{"formula": "ordered Cs1.5Rb0.5S", "sg": "P-4m2", "xc": "PET-OMat-S (machine-learned potential)", "frequency of the lowest Γ-point optical mode (negative values denote imaginary frequencies) [cm⁻¹]": 29.69}